Simulation summary

We ran PBEsol ΔSCF on r2SCAN geometries on the Hᵢ-S_O complex in wurtzite zinc monoxide (space group P6₃mc) (charge +1, atom: Zn with 3 O at 1.88 to 2.39 Å, 1 S at 2.22 Å and 2 Zn at 2.71 to 2.72 Å, 2.2 Å from the defect) (remark: such values missed their lab check, which had only other elements) and found that its Zn 2p core-level shift (CLS) referenced to the ideal bulk crystal is 1.28 eV.
We ran LAK ΔSCF on r2SCAN geometries on a Zn atom (neighbours O at 1.94, 1.94, 2.03, 2.25 and 2.27 Å; nearest metal Zn at 2.94 Å; 2.42 Å from the defect) at interstitial H (charge +1; as a hydroxyl; nearest metals Zn at 2.4 Å, In at 2.5 Å, Zn at 2.6 Å, In at 2.6 Å and In at 2.7 Å) in amorphous ternary oxide containing indium and zinc in a mole ratio of 1 to 1 (remark: not checked against measurements; a learned potential made the glass; without the cell's charged background, about 0.2 eV higher per unit of positive charge) and found that its Zn 2p core-level shift (CLS) from the mean Zn binding energy in the pristine film is -0.15 eV.
When the Zn_Si-Bi_Si complex in elemental silicon-I (charge -1, atom: Zn with 3 Si at 2.32 Å and 1 Bi at 2.65 Å, part of the defect) is calculated with HSE06 ΔSCF on r2SCAN geometries (remark: such values missed their lab check, which had only other elements; one k-point can split like atoms by about 0.3 eV), the Zn 2p core-level binding energy shift relative to substitutional Zn on the Si site in charge state -2 is 0.67 eV.
We ran LAK ΔSCF on r2SCAN geometries on a Zn atom (neighbours O at 1.85, 1.91, 1.96 and 2.16 Å; nearest metal Zn at 2.75 Å; 2.4 Å from the defect) at an O vacancy (charge +2; the missing O was bonded to 1 In, 1 Ga and 1 Zn; nearest metals In at 2.1 Å, Ga at 2.3 Å, Zn at 2.4 Å, In at 3.0 Å and In at 3.4 Å) in am-InGaZnO₄ (remark: not checked against measurements; a learned potential made the glass; without the cell's charged background, about 0.2 eV higher per unit of positive charge) and found that its Zn 2p core-level shift (CLS) from the mean Zn binding energy in the pristine film is 0.08 eV.
We ran HSE06 ΔSCF on r2SCAN geometries on the nearest metal to an H on metal at interstitial H (charge -1) in amorphous mixed oxide of indium, gallium and zinc in the atomic proportions 2:1:2 (remark: not checked against measurements; a learned potential made the glass; without the cell's charged background, about 0.2 eV higher per unit of positive charge; some sites include a lasting rearrangement of the glass; most sites probably have a lower form) and found that its Zn 2p ⟨ΔEb⟩ over 9 Zn sites (zero at the mean Zn binding energy of the film without defects) is -0.19 eV, its lowest Zn 2p chemical shift from the mean zinc binding energy in the defect-free film (9 sites where the atom is zinc) is -0.78 eV and its highest Zn 2p core-level shift among 9 Zn sites, relative to the mean Zn 2p binding energy of the defect-free film is 0.34 eV.
We ran HSE06 ΔSCF on r2SCAN geometries on a Zn atom (neighbours O at 1.90, 1.96, 1.99 and 2.13 Å; nearest metal Ga at 2.72 Å; 2.5 Å from the defect) at interstitial H (charge +1; as a hydroxyl; nearest metals In at 2.5 Å, Zn at 2.5 Å, In at 2.7 Å, In at 2.7 Å and Zn at 2.7 Å) in amorphous In-Ga-Zn oxide (In:Ga:Zn = 1:1:2) (remark: not checked against measurements; a learned potential made the glass; without the cell's charged background, about 0.2 eV higher per unit of positive charge) and found that its Zn 2p core-level shift (CLS) from the mean Zn binding energy in the pristine film is 0.48 eV.
We ran HSE06 ΔSCF on r2SCAN geometries on a metal with a share of the trapped electrons at an O vacancy (charge 0) in amorphous mixed oxide of indium, gallium and zinc in the atomic proportions 1:3:6 (remark: not checked against measurements; a learned potential made the glass; some sites include a lasting rearrangement of the glass) and found that its Zn 2p ⟨ΔEb⟩ over 8 Zn sites (zero at the mean Zn binding energy of the film without defects) is 0.11 eV, its lowest Zn 2p chemical shift from the mean zinc binding energy in the defect-free film (8 sites where the atom is zinc) is -0.21 eV, its highest Zn 2p core-level shift among 8 Zn sites, relative to the mean Zn 2p binding energy of the defect-free film is 0.33 eV and its 1σ scatter in ΔEB(Zn 2p) over 8 sites where the atom is Zn is 0.21 eV.
We ran HSE06 ΔSCF on r2SCAN geometries on a Zn atom (with a share of the trapped electrons; neighbours O at 1.90, 2.03 and 2.14 Å; nearest metal In at 2.45 Å; 2.64 Å from the defect) at interstitial H (charge -1; as a hydroxyl; nearest metals Ga at 2.5 Å, Zn at 2.6 Å, Zn at 2.6 Å, In at 2.6 Å and Zn at 2.7 Å) in amorphous mixed oxide of indium, gallium and zinc in the atomic proportions 1:1:4 (remark: not checked against measurements; a learned potential made the glass; it may ionize in a larger cell; metals trap two of the electrons, and in HSE06 such forms are almost never as stable as charge +1; without the cell's charged background, about 0.2 eV higher per unit of positive charge) and found that its Zn 2p core-level shift (CLS) from the mean Zn binding energy in the pristine film is -0.09 eV.
When a Zn atom (with a share of the trapped electrons; neighbours O at 1.94, 1.97 and 2.19 Å; nearest metal Ga at 2.37 Å; 2.88 Å from the defect) at interstitial H (charge -1; as a hydroxyl; nearest metals Ga at 2.4 Å, Ga at 2.4 Å, Ga at 2.4 Å, Ga at 2.5 Å and Ga at 2.8 Å) in amorphous mixed oxide of indium, gallium and zinc in the atomic proportions 1:4:1 is calculated with r2SCAN ΔSCF (remark: not checked against measurements; a learned potential made the glass; it may ionize in a larger cell; metals trap two of the electrons, and in HSE06 such forms are almost never as stable as charge +1; without the cell's charged background, about 0.2 eV higher per unit of positive charge), the Zn 2p core-level shift (CLS) from the mean Zn binding energy in the pristine film is -0.46 eV.
We ran HSE06 ΔSCF on r2SCAN geometries on a Zn atom (neighbours O at 1.95, 2.00 and 2.06 Å; H at 1.60 Å; nearest metal Zn at 2.71 Å; 1.6 Å from the defect) at an O vacancy holding one H (charge -1; as H on metal; the missing O was bonded to 1 In and 3 Zn; nearest metals In at 1.9 Å, Zn at 1.9 Å, Zn at 2.3 Å, Zn at 2.4 Å and Zn at 3.6 Å) in amorphous ternary oxide containing indium and zinc in a mole ratio of 1 to 2 (remark: not checked against measurements; a learned potential made the glass; it may ionize in a larger cell; metals trap two of the electrons, and in HSE06 such forms are almost never as stable as charge +1; without the cell's charged background, about 0.2 eV higher per unit of positive charge) and found that its Zn 2p core-level shift (CLS) from the mean Zn binding energy in the pristine film is 0.20 eV.
When a Zn atom (with a share of the trapped electrons; neighbours O at 1.94, 2.08 and 2.14 Å; nearest metal Zn at 2.49 Å; 3.65 Å from the defect) at interstitial H (charge -1; as a hydroxyl; nearest metals Zn at 2.5 Å, Ga at 2.6 Å, Zn at 2.6 Å, Zn at 2.6 Å and Zn at 2.6 Å) in amorphous ternary oxide containing gallium and zinc in a mole ratio of 1 to 1 is calculated with LAK ΔSCF on r2SCAN geometries (remark: not checked against measurements; a learned potential made the glass; it may ionize in a larger cell; metals trap two of the electrons, and in HSE06 such forms are almost never as stable as charge +1; includes a lasting rearrangement of the glass; without the cell's charged background, about 0.2 eV higher per unit of positive charge), the Zn 2p core-level shift (CLS) from the mean Zn binding energy in the pristine film is -0.80 eV.
When a Zn atom (neighbours O at 1.94, 1.96 and 2.24 Å; H at 1.61 Å; nearest metal Zn at 2.57 Å; 1.61 Å from the defect) at interstitial H (charge -1; as H on metal; nearest metals Zn at 1.6 Å, Zn at 2.0 Å, Ga at 2.5 Å, In at 3.2 Å and In at 3.2 Å) in amorphous mixed oxide of indium, gallium and zinc in the atomic proportions 4:2:3 is calculated with LAK ΔSCF on r2SCAN geometries (remark: not checked against measurements; a learned potential made the glass; usually not the lowest form at this charge; without the cell's charged background, about 0.2 eV higher per unit of positive charge), the Zn 2p core-level shift (CLS) from the mean Zn binding energy in the pristine film is 0.04 eV.
We ran r2SCAN ΔSCF on a Zn atom (neighbours O at 1.87, 1.94, 1.94 and 2.08 Å; nearest metal Zn at 2.68 Å) in amorphous ternary oxide containing indium and zinc in a mole ratio of 1 to 5 (defect-free, quenched sample 1) (remark: not checked against measurements; a learned potential made the glass) and found that its Zn 2p core-level shift (CLS) from the mean Zn binding energy in the pristine film is -0.19 eV.
We ran LAK ΔSCF on r2SCAN geometries on a Zn atom (neighbours O at 1.83, 1.87, 1.96 and 2.31 Å; nearest metal Zn at 2.80 Å; 2.4 Å from the defect) at interstitial H (charge +1; as a hydroxyl; nearest metals Zn at 2.4 Å, Ga at 2.5 Å, In at 2.7 Å, Zn at 2.8 Å and Ga at 3.1 Å) in amorphous mixed oxide of indium, gallium and zinc in the atomic proportions 2:1:1 (remark: not checked against measurements; a learned potential made the glass; without the cell's charged background, about 0.2 eV higher per unit of positive charge) and found that its Zn 2p core-level shift (CLS) from the mean Zn binding energy in the pristine film is 0.20 eV.
We ran r2SCAN ΔSCF on a Zn atom (neighbours O at 1.92, 1.94, 1.97 and 2.17 Å; nearest metal Ga at 2.91 Å; 2.41 Å from the defect) at interstitial H (charge +1; as a hydroxyl; nearest metals Zn at 2.3 Å, Zn at 2.4 Å, Ga at 2.5 Å, Zn at 2.5 Å and Zn at 2.6 Å) in amorphous ternary oxide containing gallium and zinc in a mole ratio of 1 to 2 (remark: not checked against measurements; a learned potential made the glass; without the cell's charged background, about 0.2 eV higher per unit of positive charge) and found that its Zn 2p core-level shift (CLS) from the mean Zn binding energy in the pristine film is 0.68 eV.
We ran r2SCAN ΔSCF on a Zn atom (neighbours O at 1.96, 1.97, 1.99 and 2.03 Å; nearest metal Zn at 2.63 Å; 2.59 Å from the defect) at interstitial H (charge +1; as a hydroxyl; nearest metals Zn at 2.4 Å, Zn at 2.6 Å, Zn at 2.6 Å, Zn at 2.6 Å and Zn at 2.7 Å) in amorphous ternary oxide containing gallium and zinc in a mole ratio of 1 to 5 (remark: not checked against measurements; a learned potential made the glass; without the cell's charged background, about 0.2 eV higher per unit of positive charge) and found that its Zn 2p core-level shift (CLS) from the mean Zn binding energy in the pristine film is -0.02 eV.
When a Zn atom (with a share of the trapped electrons; neighbours O at 1.99, 2.08 and 2.16 Å; nearest metal Ga at 2.52 Å; 1.64 Å from the defect) at an O vacancy (charge 0; the missing O was bonded to 1 In, 1 Ga and 1 Zn; nearest metals Ga at 1.4 Å, Zn at 1.6 Å, In at 2.4 Å, Ga at 3.1 Å and In at 3.4 Å) in amorphous mixed oxide of indium, gallium and zinc in the atomic proportions 1:3:2 is calculated with LAK ΔSCF on r2SCAN geometries (remark: not checked against measurements; a learned potential made the glass), the Zn 2p core-level shift (CLS) from the mean Zn binding energy in the pristine film is -0.16 eV.
When a Zn atom (bonded to 4 O at 1.90 to 2.04 Å; 2.5 Å from the defect's centre; 2.0 Å into the amorphous InGaZn4O7 from the interface) at an O vacancy with added 2 H (charge +2; 0.1 Å into the amorphous InGaZn4O7 from the interface) in a stack of a-HfO₂/a-InGaZn₄O₇ stack is calculated with r2SCAN ΔSCF on HSE06 geometries (remark: atoms' shifts narrowly missed their lab check; one small model of the interface; includes a wider rearrangement of the stack), the Zn 2p binding energy shift relative to the average inside the defect-free amorphous InGaZn₄O₇ is 0.05 eV.
When a Zn atom (bonded to 4 O at 1.97 to 2.06 Å; 2.5 Å from the defect's centre; 2.1 Å into the amorphous InGaZnO4 from the interface) at interstitial H (charge +1; 0.1 Å into the amorphous InGaZnO4 from the interface) in a stack of SiO₂ on InGaZnO₄ (both amorphous, model 2) is calculated with PBEsol ΔSCF on HSE06 geometries (remark: atoms' shifts narrowly missed their lab check; one small model of the interface), the Zn 2p core-level shift relative to the same atom in the defect-free structure is 0.82 eV, the Zn 2p initial-state shift referenced to the same atom without the defect is 0.74 eV and the final-state component of the Zn 2p CLS vs. the same atom in the defect-free cell is 0.08 eV.
We ran LAK ΔSCF on r2SCAN geometries on a Zn atom (neighbours O at 2.06, 2.07, 2.10 and 2.22 Å; H at 1.72 Å; nearest metal Zn at 3.02 Å; 1.72 Å from the defect) at interstitial H (charge -1; as H on metal; nearest metals Zn at 1.7 Å, In at 2.0 Å, In at 3.0 Å, Zn at 3.1 Å and In at 3.5 Å) in amorphous mixed oxide of indium, gallium and zinc in the atomic proportions 5:1:3 (remark: not checked against measurements; a learned potential made the glass; usually not the lowest form at this charge; without the cell's charged background, about 0.2 eV higher per unit of positive charge) and found that its Zn 2p core-level shift (CLS) from the mean Zn binding energy in the pristine film is -0.29 eV.
We ran HSE06 ΔSCF on r2SCAN geometries on a Zn atom (neighbours O at 1.89, 1.99 and 2.00 Å; H at 1.71 Å; nearest metal Zn at 2.72 Å; 1.71 Å from the defect) at an O vacancy holding one H (charge -1; as H on metal; the missing O was bonded to 1 In and 3 Zn; nearest metals Zn at 2.0 Å, Zn at 2.1 Å, Zn at 2.4 Å, In at 2.5 Å and Zn at 3.1 Å) in amorphous ternary oxide containing indium and zinc in a mole ratio of 1 to 3 (remark: not checked against measurements; a learned potential made the glass; it may ionize in a larger cell; metals trap two of the electrons, and in HSE06 such forms are almost never as stable as charge +1; includes a lasting rearrangement of the glass; without the cell's charged background, about 0.2 eV higher per unit of positive charge) and found that its Zn 2p core-level shift (CLS) from the mean Zn binding energy in the pristine film is 0.07 eV.
We ran LAK ΔSCF on r2SCAN geometries on a Zn atom (neighbours O at 1.92, 1.94 and 2.01 Å; H at 1.67 Å; nearest metal Zn at 2.98 Å; 1.67 Å from the defect) at interstitial H (charge -1; as H on metal; nearest metals Zn at 1.7 Å, Ga at 1.9 Å, Zn at 2.6 Å, Ga at 2.9 Å and In at 3.0 Å) in amorphous mixed oxide of indium, gallium and zinc in the atomic proportions 1:2:1 (remark: not checked against measurements; a learned potential made the glass; usually not the lowest form at this charge; includes a lasting rearrangement of the glass; without the cell's charged background, about 0.2 eV higher per unit of positive charge) and found that its Zn 2p core-level shift (CLS) from the mean Zn binding energy in the pristine film is -0.34 eV.
We ran HSE06 ΔSCF on r2SCAN geometries on a Zn atom (neighbours O at 1.88, 1.97, 1.98 and 2.05 Å; nearest metal Zn at 2.78 Å) in amorphous mixed oxide of indium, gallium and zinc in the atomic proportions 3:1:2 (defect-free, quenched sample 2) (remark: not checked against measurements; a learned potential made the glass) and found that its Zn 2p core-level shift (CLS) from the mean Zn binding energy in the pristine film is -0.07 eV.
When a Zn atom (neighbours O at 1.91, 1.95 and 2.09 Å; H at 1.67 Å; nearest metal Zn at 2.91 Å; 1.67 Å from the defect) at interstitial H (charge -1; as H on metal; nearest metals Zn at 1.7 Å, In at 2.0 Å, Zn at 3.0 Å, In at 3.0 Å and Zn at 3.5 Å) in amorphous mixed oxide of indium, gallium and zinc in the atomic proportions 2:1:3 is calculated with LAK ΔSCF on r2SCAN geometries (remark: not checked against measurements; a learned potential made the glass; usually not the lowest form at this charge; without the cell's charged background, about 0.2 eV higher per unit of positive charge), the Zn 2p core-level shift (CLS) from the mean Zn binding energy in the pristine film is -0.39 eV.